DFT results

At the HSE06 level, a Sn atom occupying a Ga lattice site (site 3 of 4) in Mg2ZnGa9 (space group #123) (1/18 substitution) (remark: doubtful: it includes the strain energy of another functional's geometry) shows a substitution energy of 0.23 eV.
According to PBEsol, a Na atom occupying a Ca lattice site (11-fold site) in Ca2Pd3Sn2 (space group #160) (12.5% Na substitution) has a density of states within about 0.4 eV of the Fermi energy of 0.501 states/eV per atom.
According to MACE-MPA-0 (machine-learned potential), the (001) surface of LaRhSi (space group P213) (6.3 Å film) has a surface energy γ of 1.16 J/m2.
At the SevenNet-l3i5 (machine-learned potential) level, Pt3Zn2 (space group #166) (remark: without LO-TO splitting) shows a maximum zone-center phonon frequency (no LO-TO splitting) of 238 1/cm.
According to r²SCAN+D3(BJ), a sheet of Sn2S3Te (space group Pmc21) (1 layer) has a calculated minimum direct energy gap of 0.290 eV.
At the r²SCAN level, neutral antisite Cu on the In sublattice (next to 6 Co) in CoCuIn2 (space group #191) (simulation box of 36 atoms) shows a density of states within about 0.4 eV of the Fermi energy of 0.350 states/eV per atom, a spin polarization around the Fermi energy of -22.18 % and a maximum site-projected spin moment of 1.737 Bohr magnetons.
According to r²SCAN, Sc3NiGa3Ge2 (space group P31m) has a density of states within about 0.4 eV of the Fermi energy of 0.460 states/eV per atom.
According to LDA, a Pt atom occupying a Li lattice site in Na2Li2RuO4 (space group #12) (1/6 substitution) (remark: not the ground state; doubtful: the moment doesn't fit the electron count, so bands are partly filled on this k-mesh) has a calculated maximum gap around the Fermi energy of 0.552 eV and a calculated energy gap between occupied and unoccupied states of 0.000 eV.
According to PET-OMat-S (machine-learned potential), Be7FeCu8 (space group #65) (dopant pair: middle) has a pairwise interaction energy ΔE_int (positive = repulsive) of -0.103 eV.
According to PBEsol+DMFT, an In atom occupying a Sn lattice site in RbCrSnSe4 (space group #6) (1/4 substitution) has a largest local d moment surviving at long times in the paramagnet of 3.231 Bohr magnetons and a largest instantaneous d-shell moment m_inst of 3.446 Bohr magnetons.
At the r²SCAN+rVV10 level, a neutral vacancy on the Ta sublattice in TaRu3B (space group #221) (simulation box of 35 atoms) shows a density of states within about 0.4 eV of the Fermi energy of 0.471 states/eV per atom.
At the HSE06 level, a neutral vacancy on the Ca sublattice (20-fold site) in Ca3PtZn8 (space group #166) (simulation box of 48 atoms) shows a density of states within about 0.4 eV of the Fermi energy of 0.367 states/eV per atom.